1. Ti5Co3 in P4/mmm, Ni substituting for Co (13-fold site), 1 in 12: DFT (PBEsol) substitutional energy 0.1 eV